At the MACE-MPA-0 (machine-learned potential) level, VGe$_{2}$ (vanadium digermanide) in P6$_{2}$22 shows a volume per atom of 15 Å³ per atom. At the DFT (r2SCAN) level, a (110) slab of Sc$_{5}$Ru$_{4}$Au in P4/mmm (thickness t = 4.5 Å) shows a surface formation energy of 1.8 J m-2. According to DFT (PBEsol), Ru substituting for Ni in NiTa2O6 in P42/mnm (1 in 4) has a total magnetization of the cell of 6 μB and a maximum atom-resolved spin moment of 1.528 μB. According to hybrid DFT (HSE06), a (11$\bar{2}$0) slab of CaHgBr$_{2}$ in R$\bar{3}$m (thickness t = 8.3 Å) has a surface formation energy of 0.2 J m-2. According to DFT (PBEsol), C1b MnRhSb has a near-Fermi-level density of states (DOS, window half-width ≈ 0.2 eV) of 0.614 states/eV per atom, a Fermi velocity averaged over the Fermi surface of 4.252 10⁵ m/s, a spin polarisation near the Fermi level of 23.12 % and a maximum atom-resolved spin moment of 3.440 μB. At the PET-MAD-S 1.6 (machine-learned potential) level, Cl substituting for S (next to 2 Cd and 2 Zn) in Cd3Zn3S2Se4 in Pm (1 in 4) shows a substitution energy E$_{sub}$ of 0.4 eV. At the HSE06+D3 level, a sheet of ordered In$_{0.5}$Ga$_{0.5}$Se in Imm2 (layer number N = 1) shows a theoretical smallest direct gap of 2.623 eV. According to r2SCAN+SOC, V$_{Sc}^{0}$ in Sc$_{2}$HfS$_{4}$ in Cmmm (pure-element reservoirs, 28-atom supercell) (remark: doubtful: it includes the strain energy of another functional's geometry) has a formation energy E$_{f}$ of 2.2 eV. At the AM05 level, V$_{As}^{0}$ (site 1 of 2) in In$_{8}$N$_{3}$As$_{5}$ in I$\bar{4}$m2 (pure-element reservoirs, 32-atom supercell) (remark: doubtful: it includes the strain energy of another functional's geometry) shows a formation energy E$_{f}$ of 1.2 eV. At the PET-OMAD-S (machine-learned potential) level, H$_{i}^{0}$ in SnSb$_{3}$ in Pmm2 (supercell of 32 atoms, under tin-rich conditions) shows a formation energy E$_{f}$ of 0.8 eV. According to r2SCAN+D3(BJ), Cd$_{V}$ (site 2 of 2) in V$_{2}$TiMoS$_{8}$ in Pmm2 (1 out of 4) has a near-Fermi-level density of states (DOS, window half-width ≈ 0.4 eV) of 0.419 states/eV per atom, a spin polarisation near the Fermi level of 42.80 %, a total magnetization of the cell of 5.28 μB and a maximum atom-resolved spin moment of 0.996 μB. According to DFT (r2SCAN), V$_{Hf}^{0}$ in HfFe$_{5}$ in F$\bar{4}$3m (24-site supercell) has a near-Fermi-level density of states (DOS, window half-width ≈ 0.4 eV) of 0.627 states/eV per atom, a spin polarisation near the Fermi level of -46.72 %, a total magnetization of the cell of 49.1 μB and a maximum atom-resolved spin moment of 3.072 μB.